Simulation summary

1. Li$_{2}$MgSiSe$_{4}$ [Pmn2$_{1}$]: HSE06 calculated band gap E$_{g}$ 3.49 eV